Computed values

- SrZnAs2O7 in P21/c: DFT-r2SCAN optical dielectric constant 3.07, ionic part of the relative permittivity 5.32, refractive index n 1.75, n$_{max}$ − n$_{min}$ 0.019, reflectivity below the band gap 0.075, high-frequency polarizability α$_{∞}$ 14.8 Å³ per formula unit
- Mg$_{2}$HgS$_{3}$ (magnesium mercury sulfide) in Fdd2, #43: DFT-HSE06 optical dielectric constant 4.68, refractive index n 2.16, n$_{max}$ − n$_{min}$ 0.009, reflectivity below the band gap 0.135, high-frequency polarizability α$_{∞}$ 18.7 Å³ per formula unit
- FeTaMoO$_{6}$ (iron tantalum molybdenum oxide) in P4$_{2}$nm, #102: DFT-HSE06 optical dielectric constant 5.93, refractive index n 2.43, n$_{max}$ − n$_{min}$ 0.019, reflectivity below the band gap 0.174, high-frequency polarizability α$_{∞}$ 15.2 Å³ per formula unit
- Ba$_{4}$CaS$_{5}$ (barium calcium sulfide) in R$\bar{3}$m, #166: DFT-HSE06 optical dielectric constant 4.36, refractive index n 2.09, n$_{max}$ − n$_{min}$ 0.011, reflectivity below the band gap 0.124, high-frequency polarizability α$_{∞}$ 38.5 Å³ per formula unit